{"compound": "Cu2RuY4Zn", "space_group": "R-3m, #166", "method": "r²SCAN", "DOS within ~0.2 eV of EF [states/eV per atom]": 0.638}